Calculated properties

interstitial H near the HfO2/InAs(001) interface, the InAs being In-terminated, 1.3 Å into the InAs from interface 1, the upper cation-terminated (001) face of InAs against HfO2, bonded to 1 O at charge +1, bonded to 1 O at charge -1 by HSE06 (remark: one site in one model; one charge is only metastable; its depth differs with its charge; this method missed its lab check; includes rebonding) → ε_vert(0→+1) − E_VBM(InAs) 0.42 eV, E_rel (q: 0 → +1, after the vertical transition) 2.10 eV, configuration coordinate displacement ΔQ for the +1/0 transition 14.0 amu^½ Å